Q: What does WC give for Bi2O2Te (I4/mmm) (+2% uniaxial strain along [001])?
A: The calculated bandgap is 0.0 eV.

Q: What does BEEF-vdW give for D022 TaNi3 (I4/mmm) (-1.2% (001) biaxial strain)?
A: The calculated bandgap is 0.0 eV.

In the lab, unstrained ZnSe (zincblende, F-43m) shows a band gap of 2.7 eV (298 K).
Task: estimate the TM result for zinc-blende ZnSe (+2% (110) biaxial strain, out-of-plane dimension fixed).
Answer: calculated bandgap 1.4 eV

Experiment gives Al0.5In0.5N (alloy, wurtzite, P63mc) an optical gap of 2.56 eV (film, sputtered on sapphire, degenerate n-type 10^20-10^21 cm-3, Burstein-Moss shifted).
Q: What does DFT-LDA give for InAlN2 (P3m1) (+1% biaxial strain in the (11-20) plane)?
A: The calculated bandgap is 0.9 eV.

Q: What does HSE06 hybrid DFT give for the tin silicide SnSi5 (C2/m)?
A: The calculated bandgap is 0.8 eV.

Task: estimate the PBEsol+DMFT result for ScPdBi (F-43m) (on the lattice of LaPdBi).
Answer: calculated bandgap 0.0 eV

Q: What does HSE06 hybrid DFT give for Cu2CdSnSeTe3 (Cm) (uniaxially strained by +3% along [010], zero transverse strain)?
A: The calculated bandgap is 0.6 eV.

Task: estimate the r2SCAN-L result for the strontium gold germanide Sr2Au3Ge (R-3m) (-1.5% (0001) biaxial strain).
Answer: calculated bandgap 0.0 eV